formula & symmetry & theory & L* value & a* value & CIELAB yellow-blue coordinate b* & C*$_{ab}$ \\
\hline
AlMoW$_2$ & Ama2, No. 40 & r²SCAN & 81 & -1 & 2 & 2 \\
TiTaNiPt & P4mm & r²SCAN & 79 & 1 & 1 & 2 \\